The reaction O-Al(iBu)2* + H2O → O-Al(iBu)(OH)* + isobutane (co-reactant's ligand exchange; following O-H* + Al(iBu)3 → O-Al(iBu)2* + isobutane; the grafted Al is bonded to one O and one OH of the surface) on hydroxylated α-Al2O3 (0001) with a bridging OH density of 15.3 nm⁻² (slab area 1.37 nm² per cell) was studied in r2SCAN+rVV10, where its post-reaction bond distance R(Al-O) of the newly formed bond equals 1.78 Å.